rhombohedral bismuth selenide, vanadium atom occupying a Bi lattice site, 1/14 substitution
functional: rVV10
net spin moment of the cell: 2 μB
largest spin moment on one atom: 1.966 μB

silver chromium thiophosphate (#13), Cd atom occupying an Ag lattice site (CdAg), 1/4 substitution
functional: r²SCAN+rVV10
remark: not the ground state
net spin moment of the cell: 11 μB
largest spin moment on one atom: 2.735 μB

Pb2MgSSe2 (#156), neutral antisite Pb on the S sublattice (PbS), simulation box of 24 atoms
functional: MS-B86bl
remark: doubtful: the moment doesn't fit the electron count, so bands are partly filled on this k-mesh
net spin moment of the cell: 1.886 μB
largest spin moment on one atom: 0.330 μB

CuAs7PS7Br (#14), Se atom occupying a Br lattice site (SeBr), 1/4 substitution
functional: rVV10
net spin moment of the cell: 0.984 μB
largest spin moment on one atom: 0.129 μB

rutile titanium dioxide, Sr atom occupying a Ti lattice site (SrTi), 1/16 substitution
functional: EV93
remark: doubtful
net spin moment of the cell: 0.002 μB

gadolinium fluorosulfide (#129), neutral interstitial F (F_{i}), simulation box of 24 atoms
functional: Hartree-Fock
net spin moment of the cell: 57 μB
largest spin moment on one atom: 7.072 μB

CuY3GeS7 (#173), As atom occupying a S lattice site (AsS) (site 3 of 3), 1/14 substitution
functional: LDA
remark: doubtful: the moment doesn't fit the electron count, so bands are partly filled on this k-mesh
net spin moment of the cell: 0.638 μB
largest spin moment on one atom: 0.288 μB

BaLi2SiTe4 (#121), Sb atom occupying a Te lattice site (SbTe), 1/16 substitution
functional: PBEsol
net spin moment of the cell: 0.926 μB
largest spin moment on one atom: 0.205 μB

Cd3HgZn2Te6 (cadmium mercury zinc telluride) (#156), neutral antisite Hg on the Te sublattice (HgTe) (site 4 of 6), simulation box of 36 atoms
functional: r²SCANh
remark: doubtful: differences from other cells or methods may come from unequal k-meshes, smearings or other settings
net spin moment of the cell: 2 μB
largest spin moment on one atom: 0.154 μB

Na2YbCdSb2 (Pmc21), Ag substituting for Cd, 1 in 4
functional: PBEsol
remark: doubtful
net spin moment of the cell: 0.206 μB
largest spin moment on one atom: 0.049 μB

intermetallic LaNiBi (#216), neutral Bi monovacancy (VBi), simulation box of 24 atoms
functional: r²SCAN
remark: doubtful
net spin moment of the cell: 0.918 μB

BeZnSe2 (Pna21), Cl substituting for Se (site 1 of 2), 1 in 16
functional: PBEsol
net spin moment of the cell: 0.926 μB
largest spin moment on one atom: 0.118 μB

antiperovskite SnBa3O (#221), H atom occupying an O lattice site (HO), 1/8 substitution
functional: PBEsol
remark: doubtful
net spin moment of the cell: 0.432 μB
largest spin moment on one atom: 0.006 μB

BaSnO3 (P4/mmm), In substituting for Sn, under -3% of biaxial strain in the (001) plane, 25% In
functional: PBEsol
remark: doubtful
net spin moment of the cell: 0.429 μB
largest spin moment on one atom: 0.047 μB

VTeSe4 (#12), Po atom occupying a Te lattice site (Po_{Te}), 1/6 substitution
functional: HSE03
net spin moment of the cell: 6.379 μB
largest spin moment on one atom: 1.713 μB

Al2TaNbO8 (C2), neutral Al vacancy (site 1 of 2), 24-atom cell
functional: TPSS
net spin moment of the cell: 3 μB
largest spin moment on one atom: 0.613 μB

tetragonal strontium titanate, Ru atom occupying a Ti lattice site (RuTi), 1/8 substitution
functional: PBEsol+SOC
net spin moment of the cell: 1.984 μB
largest spin moment on one atom: 1.309 μB
largest orbital moment on one atom, in size: 0.167 μB

chalcopyrite copper gallium telluride (#122), Ru atom occupying a Ga lattice site (RuGa), 1/10 substitution
functional: r²SCAN
net spin moment of the cell: 1 μB
largest spin moment on one atom: 0.799 μB

Ba4N2FBr (#166), C atom occupying a N lattice site (CN), 1/8 substitution
functional: PBEsol
net spin moment of the cell: 1 μB
largest spin moment on one atom: 0.623 μB

W3Se2Te4 (P3m1), N substituting for Se (site 2 of 2), 1 in 8
functional: rVV10
remark: doubtful: the moment doesn't fit the electron count, so bands are partly filled on this k-mesh
net spin moment of the cell: 0.670 μB
largest spin moment on one atom: 0.088 μB

intermetallic Sc3CoZn2 (#123), neutral antisite Sc on the Co sublattice (ScCo), simulation box of 24 atoms
functional: PBEsol
remark: doubtful
net spin moment of the cell: 0.000 μB

wurtz-stannite CdAg2SiS4, Bi atom occupying a Si lattice site (BiSi), 1/4 substitution
functional: PBEsol
net spin moment of the cell: 0.926 μB
largest spin moment on one atom: 0.142 μB

Sn3VS6Se2 (#8), neutral Cu in an interstitial position (Cu_{i}), simulation box of 24 atoms
functional: r²SCAN
net spin moment of the cell: 3.001 μB
largest spin moment on one atom: 1.568 μB

molybdite (molybdenum trioxide), Mn atom occupying a Mo lattice site (MnMo), x_Mn = 25%
functional: LDA+U
net spin moment of the cell: 1 μB
largest spin moment on one atom: 1.387 μB